Computed values

KAgC₂ (P4/mmm, No. 123), (110) surface, film 14.9 angstroms in thickness | TASK | ionization potential: 5.1 eV
Sc5Ir4Pd (P4/mmm), (110) surface, 8.9 Å film | PET-OMAD-S (machine-learned potential) | surface energy σ: 1.8 J/m2
Zr₄Te₃Se (Pm, No. 6) | r2SCAN (remark: doubtful: the cell and its end members may not have kept one structure) | mixing energy relative to ZrTe and ZrSe in the Pnma structure: 20.78 meV per atom
BiGaSe₃ (P2₁/m, No. 11), (010) surface, film 11.7 angstroms in thickness | HSE06 | theoretical lowest direct band-gap energy E_dir: 2.079 eV
Ca₃MgB₁₆ (Pm, No. 6) | r2SCAN | formation enthalpy: -0.3 eV atom⁻¹
Al₇P₂As₃Sb₂ (R3m, No. 160), neutral native Al interstitial (Alᵢ), cell size N_atoms = 56 | HSE06 | theoretical electronic gap between occupied and empty levels: 0.000 eV
Al2BP3 (Imm2), (100) surface, 3.6 Å film | HSE12s | theoretical band gap Eg: 2.6 eV
TiGa₃O₆ (R3, No. 146) | PBEsol | formation enthalpy: -2.1 eV atom⁻¹
Au₄CuInSn₆ (R3, No. 146), neutral vacant Au site (Vac_Au) (site 4 of 4), 24-atom supercell, referenced to the pure elements | HSE06 (remark: doubtful: it includes the strain energy of another functional's geometry) | defect formation energy: 0.7 eV
SrAuAs (P6̄m2, No. 187), (112̄0) surface, film 4.4 angstroms in thickness | r2SCAN | avg. NN distance rNN: 2.682 Å | film thickness (nucleus to nucleus): 2.409 Å | smallest interatomic separation: 2.502 Å
rock-salt InAs, (001) surface, film 11.3 angstroms in thickness | PBEsol+D3(BJ) | work function Φ: 4.6 eV [measured: InAs (zincblende, F-43m): work function 4.55 eV]
InGa3NAs3 (Pm), neutral As vacancy (next to 2 Ga and 2 In), 32-atom cell | HSE06 | DOS near EF (about ±0.4 eV): 0.098 states/eV per atom
CrCo (Pmma, No. 51), (001) surface, film 8.6 angstroms in thickness | r²SCAN-L | DOS near EF (about ±0.2 eV): 1.163 states/eV per atom
MgZn3In4As4Se4 (R3m) | r2SCAN | average electron effective mass: 0.07 m0
SrCu₃Ge₂ (C2/m, No. 12), (100) surface, film 21.3 angstroms in thickness | r2SCAN | DOS near EF (about ±0.2 eV): 0.443 states/eV per atom
Sr₃IrN₃ (P6₃/m, No. 176), (0001) surface, film 5.2 angstroms in thickness | r2SCAN | DOS near EF (about ±0.2 eV): 1.076 states/eV per atom
ZnP₂O₄H₄ (Pmma, No. 51) | r²SCAN+D3(BJ) | lattice parameter along the a axis: 6.387 Å | unit-cell parameter b: 5.355 Å | lattice constant c: 7.230 Å
Nb4AuSiC2 (P-6m2), N substituting for C, 1 in 8 | vdW-DF2 | DOS near EF (about ±0.4 eV): 0.515 states/eV per atom
TiMn₇In (Imm2, No. 44) | PBEsol (remark: doubtful) | average distance from Mn to its 12 nearest neighbors: 2.588 Å
AgSb₃ (R3̄m, No. 166), neutral vacant Ag site (Vac_Ag), cell size N_atoms = 52 | PBEsol | DOS near EF (about ±0.4 eV): 0.469 states/eV per atom
In₂HfCl₂Br₄ (C2/m, No. 12) | r2SCAN | average volume per atom: 31 Å³ per atom
Nb₂MoWSe₈ (Pmm2, No. 25) | r²SCAN+D3(BJ) | bulk modulus B0: 50 GPa
Cu₃NbS₃Se (R3m, No. 160), neutral vacant Nb site (Vac_Nb), cell size N_atoms = 32 | PBEsol | net μ_spin per cell: 1 μB | maximum local spin moment: 0.110 μB
BaAlGaB₂O₇ (R3, No. 146) | mTASK | median optical transition energy: 15.66 eV